{"compound": "ferroelectric Pca2_1 Hf0.5Zr0.5O2(001) film sandwiched between Mo(110) electrodes under short-circuit conditions", "system": "8 cation planes thick, ordered alloy, bcc Mo strained to fit the film, abrupt single-domain model, polarization counted from cubic fluorite, with 1/2 O removed for each outermost cation at its top interface, polarized away from the top interface, planes counted from the interface that the polarization points away from", "method": "r2SCAN+rVV10", "remark": "not checked against measurements", "out-of-plane polar cation–anion displacement δ_z in cation plane 2 [angstrom]": 0.28, "out-of-plane polar cation–anion displacement δ_z in cation plane 3 [angstrom]": 0.29, "out-of-plane polar cation–anion displacement δ_z in cation plane 4 [angstrom]": 0.29, "out-of-plane polar cation–anion displacement δ_z in cation plane 5 [angstrom]": 0.29, "out-of-plane polar cation–anion displacement δ_z in cation plane 6 [angstrom]": 0.30, "out-of-plane polar cation–anion displacement δ_z in cation plane 7 [angstrom]": 0.29}